Simulation summary

product adduct in the gas-phase ligand-exchange reaction of AlF3 with BBr3 to give AlBrF2 and BBr2F, singlet spin state / ωB97X-D3(BJ) / B-F distance (bond that the reaction forms) 1.32 Å / B-F Mayer bond order (bond that the reaction forms) 1.31